Calculated properties

Calculations on ordered Sn$_{0.5}$Ge$_{0.5}$As in I$\bar{4}$2d, no. 122 with r²SCAN (remark: doubtful: it relaxed to a cell whose proportions differ from the given one's by over 8%) yield a lowest optical phonon at the zone centre (negative if imaginary) of 50.96 cm⁻¹.
With PET-OMat-S (machine-learned potential), we obtain for ZrSe in P4/nmm, no. 129 a lowest optical phonon at the zone centre (negative if imaginary) of 77.30 cm⁻¹.
Calculations on cubic Mn$_{2}$RuSn in F$\bar{4}$3m, no. 216 with GGA-PBEsol (remark: doubtful) yield a lowest optical phonon at the zone centre (negative if imaginary) of 204.5 cm⁻¹.
With HSE, we obtain for In3Ga2P3As2 in Imm2 a lowest optical phonon at the zone centre (negative if imaginary) of 53.36 cm⁻¹.
Calculations on hexagonal ZnTe in P6$_{3}$mc, no. 186 with GGA-PBEsol yield a lowest optical phonon at the zone centre (negative if imaginary) of 42.28 cm⁻¹, a mean lattice thermal conductivity at 300 K of 18.29 W/(m K), a lattice thermal conductivity across the c axis at 300 K of 18.18 W/(m K), a lattice thermal conductivity along the c axis at 300 K of 18.50 W/(m K) and a mean lattice thermal conductivity at 300 K with a single isotope of each element of 18.97 W/(m K). Measurements on ZnTe (F-43m) find a thermal conductivity of 0.18 W/(cm K) (300 K, lattice part). Measurements on ZnTe (cubic, F-43m) find a thermal conductivity of 0.18 W/(cm K) (300 K).
With r²SCAN, we obtain for Li$_{2}$In$_{2}$Se$_{3}$Te in C2, no. 5 (on the lattice of Li2Ga2Se3Te) a lowest optical phonon at the zone centre (negative if imaginary) of 50.54 cm⁻¹, a mean electronic relative permittivity of 5.888 and a long-wavelength refractive index (mean over directions) of 2.427.
With r²SCAN, we obtain for monoclinic CaGe$_{2}$O$_{5}$ (-3% uniaxial strain along [010]) a lowest optical phonon at the zone centre (negative if imaginary) of 87.61 cm⁻¹, a mean electronic relative permittivity of 3.513 and a long-wavelength refractive index (mean over directions) of 1.874.
With rVV10+SOC, we obtain for Ba2HfS2Se2 in I4/mmm (+2.4% biaxial strain in the (001) plane, other dimensions held) a lowest optical phonon at the zone centre (negative if imaginary) of 49.15 cm⁻¹.
Calculations on AlB2-type CrB2 in P6/mmm (+0.75% shear strain between [1-100] and [11-20]) with GGA-PBEsol yield a lowest optical phonon at the zone centre (negative if imaginary) of 424.5 cm⁻¹.
Calculations on MgCd2ZnS4 in P-42m with r²SCAN yield a lowest optical phonon at the zone centre (negative if imaginary) of 56.33 cm⁻¹, a mean lattice thermal conductivity at 300 K of 10.50 W/(m K), a lattice thermal conductivity across the c axis at 300 K of 11.12 W/(m K), a lattice thermal conductivity along the c axis at 300 K of 9.250 W/(m K) and a mean lattice thermal conductivity at 300 K with a single isotope of each element of 10.94 W/(m K).
With r²SCAN, we obtain for Mg$_{2}$Zn$_{2}$S$_{3}$Te in R3m, no. 160 (+1.5% biaxial strain in the (0001) plane) a lowest optical phonon at the zone centre (negative if imaginary) of 36.18 cm⁻¹.
Calculations on CaGa$_{2}$P$_{2}$O$_{7}$ in R32, no. 155 with GGA-PBEsol yield a lowest optical phonon at the zone centre (negative if imaginary) of 11.85 cm⁻¹, a mean electronic relative permittivity of 3.228, a long-wavelength refractive index (mean over directions) of 1.797 and a birefringence (extraordinary less ordinary index) of -0.078.
With GGA-PBEsol, we obtain for BaSbAsO$_{6}$ in P312, no. 149 a lowest optical phonon at the zone centre (negative if imaginary) of 93.09 cm⁻¹, a mean electronic relative permittivity of 3.583, a mean lattice thermal conductivity at 300 K of 6.775 W/(m K), a lattice thermal conductivity across the c axis at 300 K of 8.190 W/(m K), a lattice thermal conductivity along the c axis at 300 K of 3.945 W/(m K) and a mean lattice thermal conductivity at 300 K with a single isotope of each element of 6.810 W/(m K).
With GGA-PBEsol, we obtain for V2CuC in R3m a lowest optical phonon at the zone centre (negative if imaginary) of 121.5 cm⁻¹, a resistivity from phonons at 300 K (in the basal plane) of 44.11 μΩ cm, a resistivity from phonons at 300 K (along c) of 48.60 μΩ cm, an electron-phonon coupling constant λ of 0.670 and an electrons' mean free path at 300 K of 2.112 nm.
With PET-MAD-S 1.6 (machine-learned potential), we obtain for InB3P3As in P3m1 a lowest optical phonon at the zone centre (negative if imaginary) of 29.03 cm⁻¹.
With r2SCAN+rVV10, we obtain for TiPt$_{2}$Se$_{4}$Te$_{2}$ in P$\bar{3}$m1, no. 164 a lowest optical phonon at the zone centre (negative if imaginary) of 26.35 cm⁻¹.
With GGA-PBEsol, we obtain for Hf$_{2}$GaBi$_{3}$ in P$\bar{4}$m2, no. 115 (at 3 GPa) a lowest optical phonon at the zone centre (negative if imaginary) of 63.14 cm⁻¹.
Calculations on Ta2W2Nb in I4mm with GGA-PBEsol yield a lowest optical phonon at the zone centre (negative if imaginary) of 80.86 cm⁻¹.
Calculations on KAsF4 in C2 with r2SCAN+D3(BJ)-ATM yield a lowest optical phonon at the zone centre (negative if imaginary) of 98.69 cm⁻¹, a mean electronic relative permittivity of 2.166 and a long-wavelength refractive index (mean over directions) of 1.472.
With HSE, we obtain for Mg$_{2}$Be$_{4}$S$_{3}$Se$_{3}$ in P3m1, no. 156 a lowest optical phonon at the zone centre (negative if imaginary) of 37.85 cm⁻¹.
Calculations on CaZn$_{3}$Te$_{4}$ in Pm, no. 6 with GGA-PBEsol yield a lowest optical phonon at the zone centre (negative if imaginary) of 10.98 cm⁻¹.
With GGA-PBEsol, we obtain for Sn$_{2}$Ge$_{5}$C in R3m, no. 160 a lowest optical phonon at the zone centre (negative if imaginary) of 22.56 cm⁻¹.
Calculations on CuSiSO$_{2}$ in Pmc2$_{1}$, no. 26 (at 1 GPa) with rVV10 yield a lowest optical phonon at the zone centre (negative if imaginary) of 62.42 cm⁻¹.
With r²SCAN, we obtain for CuIr$_{3}$ in Cmmm, no. 65 (-1.2% uniaxial strain along [100]) a lowest optical phonon at the zone centre (negative if imaginary) of 70.30 cm⁻¹.
With HSE, we obtain for Ni$_{3}$AuSn$_{2}$ in P$\bar{3}$m1, no. 164 a lowest optical phonon at the zone centre (negative if imaginary) of 62.50 cm⁻¹.
With PET-MAD-S 1.6 (machine-learned potential), we obtain for Hf$_{2}$Si in I4/mcm, no. 140 a lowest optical phonon at the zone centre (negative if imaginary) of 103.7 cm⁻¹.
With r²SCAN, we obtain for Co$_{7}$Cu in Fm$\bar{3}$m, no. 225 a lowest optical phonon at the zone centre (negative if imaginary) of 127.9 cm⁻¹.
With vdW-DF-cx, we obtain for MgNi$_{2}$Ga in P4/mmm, no. 123 a lowest optical phonon at the zone centre (negative if imaginary) of 127.2 cm⁻¹.
With r²SCAN, we obtain for GeSi$_{6}$C$_{7}$ in I$\bar{4}$m2, no. 119 a lowest optical phonon at the zone centre (negative if imaginary) of 154.3 cm⁻¹, a mean lattice thermal conductivity at 300 K of 220.7 W/(m K), a lattice thermal conductivity across the c axis at 300 K of 274.1 W/(m K) and a mean lattice thermal conductivity at 300 K with a single isotope of each element of 272.3 W/(m K).
Calculations on InMnO$_{3}$ in P6$_{3}$/mmc, no. 194 (at 3 GPa) with HSE yield a lowest optical phonon at the zone centre (negative if imaginary) of -226.8 cm⁻¹.
With HSE, we obtain for D03 Fe$_{3}$Ga in Fm$\bar{3}$m, no. 225 (+6.75% shear strain between [001] and [110]) (remark: doubtful: the cells may be in different spin or electronic states, so their differences needn't come from the stated change) a lowest optical phonon at the zone centre (negative if imaginary) of 172.9 cm⁻¹.
With GGA-PBEsol, we obtain for Ga$_{2}$Al$_{3}$P$_{2}$Bi$_{3}$ in R3m, no. 160 a lowest optical phonon at the zone centre (negative if imaginary) of 24.31 cm⁻¹, a mean lattice thermal conductivity at 300 K of 8.320 W/(m K), a lattice thermal conductivity across the c axis at 300 K of 10.20 W/(m K) and a mean lattice thermal conductivity at 300 K with a single isotope of each element of 8.344 W/(m K).